Simulation summary

crystal; space group; system; theory; result
RbMnH3; Pm-3m, no. 221; -; PBEsol; total magnetic moment per atom 0.00 μ_B/atom
ZrTi3N4; C2/m, no. 12; biaxially strained by +1% in the (010) plane; PBE; "unit cell dimension a 10.28 Å; lattice constant b 3.053 Å; c-axis lattice parameter 5.396 Å; ρ 5.793 g/cm3; mean distance to the closest neighbouring atom 2.126 Å; minimum first-shell coordination distance d_min of Ti 2.092 Å"